First-principles data

| Compound | Symmetry | System | Functional | Substitution energy [eV] |
|---|---|---|---|---|
| MgGa$_2$GeN$_4$ | I$\bar{4}$ | Ga-site Sc (ScGa) (site 2 of 2), sublattice concentration 1/10 | r²SCAN | -1.88 |